Simulation summary

compound; space group; case; functional; remark; average volume per atom [Å³/atom]
lithium magnesium bismuth oxide (LiMg14BiO16); #123; -; PET-OMat-S (machine-learned potential); -; 10
CaHgAs; P63/mmc; -; GGA-PBE; -; 25
potassium scandium zirconium oxide (KScZr2O6); #121; -; GGA-PBEsol; -; 13
lutetium gallium aluminum oxide (LuGaAl2O6); #146; -; MACE-MPA-0+D3(BJ) (machine-learned potential); -; 10
Pt-Cu-Al compound PtCu2Al2; #160; -; EAM (force field); doubtful: it relaxed to a cell whose proportions differ from the given one's by over 8%; 14
Ge2Si3C3Sn2; #160; -; GGA-PBE; -; 17
ruthenium nickel silicide (RuNiSi4); #12; -; PET-OMat-S (machine-learned potential); -; 14
magnesium scandium gallium oxide (MgScGaO4); #160; under biaxial strain of -1.6% in the (0001) plane; PET-OMAD-S (machine-learned potential); -; 11